At the DFT-r2SCAN level, SnTiGe2Te2 in P4mm shows a volume of 22.8 Å³/atom.

According to DFT-HSE06, tetragonal Cu2LuLaO2Se2 in P4mm (uniaxially strained by -0.8% along [100]) has a theoretical smallest direct gap of 2.129 eV.

According to DFT-HSE06, RbKCd2Cl4Br2 in I4/mmm has an energy of formation of -1.51 eV/atom.

At the GW (G0W0@LDA) level, monoclinic BiYNa2O4 in P2/m shows a theoretical band gap of 3.47 eV.